DFT results

crystal & symmetry & functional & remark & magnetic moment per atom [Bohr magnetons per atom] \\
\hline
Sc2BPS6 & R3, No. 146 & r2SCAN+rVV10 & - & 0.00 \\
Mn2RhO6 & C2/m, No. 12 & LDA & - & 0.00 \\
SbAsO3 & F-43m, No. 216 & GGA-PBE & - & 0.00 \\
AcBi2NiTcO9 & P21, No. 4 & r2SCAN+U & the magnetic order is undecided & 0.14 \\
Ta5C2PS2 & P3m1, No. 156 & r2SCAN+rVV10 & - & 0.00 \\
Li5Fe3Si2O10 & P1, No. 1 & r2SCAN+U & the magnetic order is undecided & 0.00 \\
HgMn2Te2 & I4/mmm & r2SCAN+rVV10 & - & 0.00 \\
MnTh2N3 & Immm, No. 71 & r²SCAN & - & 0.00 \\